Crystal & Space group & System & Functional & Remark & Log10 of the vacancies per host atom needed to trap half of the Br (100 °C) & Log10 of the vacancies per host atom needed to trap half of the Br (400 °C) & Log10 of the vacancies per host atom needed to trap half of the Br (800 °C) \\
\hline
Cu & Fm-3m & Br trapped at a vacancy & r²SCAN & not checked against measurements; the small cell strains the interstitial, raising its energy & -59.8 & -32.8 & -20.2 \\